First-principles data

Formula, Symmetry, Functional, Result
tetragonal NaAcTe2O8, I-4, r²SCAN, hole mass (in the ab plane) 12 m_e; hole mass (along c) 21 m_e
monoclinic BaFe2(SeO3)4, P2/c, r²SCAN+U, hole mass (at 6° from [10−1]) 3.6 m_e; hole mass (at 16° from [101]) 9.2 m_e; hole mass (along b) 12 m_e
K2TcI4Cl2, C2/m, r²SCAN+rVV10, hole mass (along b) 0.53 m_e; hole mass (along c) 0.67 m_e; hole mass (normal to the bc plane) 6.9 m_e
CaCO3, Pnma, r²SCAN, hole mass (along b) 1.5 m_e; hole mass (along a) 7.5 m_e; hole mass (along c) 14 m_e
monoclinic Na2ZnO2, P21/c, r²SCAN, hole mass (at 23° from the normal to the ab plane) 1.9 m_e; hole mass (along b) 3.2 m_e; hole mass (at 11° from [10−1]) 5.0 m_e
AgSn4(PO4)6, P-1, r²SCAN, hole mass (at 23° from the normal to the ac plane) 3.9 m_e; hole mass (at 4° from [10−1]) 6.6 m_e; hole mass (at 23° from [1−11]) 27 m_e
rhombohedral BaZrF6, R-3m, r²SCAN, hole mass (in the ab plane) 2.4 m_e; hole mass (along c) 13 m_e
Li2MgZnAs2, P-4m2, r²SCAN, hole mass (in the ab plane) 0.48 m_e; hole mass (along c) 0.50 m_e